Calculated properties

crystal & symmetry & theory & remark & elastic stiffness coefficient c44 [GPa] & Voigt-Reuss-Hill Poisson ratio ν_VRH & v_L (polycrystal) [km/s] & S-wave velocity of the polycrystalline material [km/s] & θ_D^el [K] \\
\hline
AlNbCSi & R3m & SevenNet-l3i5 (machine-learned potential) & doubtful: it relaxed to a cell whose proportions differ from the given one's by over 8% & 38.54 & 0.363 & 7.003 & 3.247 & 460.2 \\
Sn2STe & R-3m & PET-OMAD-S (machine-learned potential) & - & 45.11 & 0.297 & 3.724 & 1.999 & 221.2 \\